compound; space group; theory; result
titanium nickel tin antimonide Ti₂Ni₂SnSb; R3m; DFT-r2SCAN; worst-axis ρ_0λ 21.1 ×10⁻¹⁶ Ω m²
Hf2Zr6Pd3Ag; P4/mmm; DFT-r2SCAN; worst-axis ρ_0λ 35.5 ×10⁻¹⁶ Ω m²
intermetallic BaPt₂In₂; I4/mmm; DFT-r2SCAN; worst-axis ρ_0λ 26.9 ×10⁻¹⁶ Ω m²
intermetallic Ni₅Cu; P6̄m2; DFT-r2SCAN; worst-axis ρ_0λ 19.5 ×10⁻¹⁶ Ω m²
intermetallic Hf₂FeRh; P4/mmm; DFT-r2SCAN; worst-axis ρ_0λ 14.4 ×10⁻¹⁶ Ω m²
barium silicide Ba₅Si₃; P4/ncc; DFT-r2SCAN; "worst-axis ρ_0λ 242 ×10⁻¹⁶ Ω m²; current spin polarization 33 %"
GdAu2Zn3; P6/mmm; DFT-r2SCAN; "worst-axis ρ_0λ 16.4 ×10⁻¹⁶ Ω m²; current spin polarization -24 %"
Au₂TeSe; Cm; r²SCAN+rVV10; worst-axis ρ_0λ 146 ×10⁻¹⁶ Ω m²